Crystal & Space group & Method & Cell length a [Å] & Lattice parameter c [Å] \\
\hline
tetragonal F$_2$Ra$_2$Te & #139 & DFT-r2SCAN & 4.505 & 14.42 \\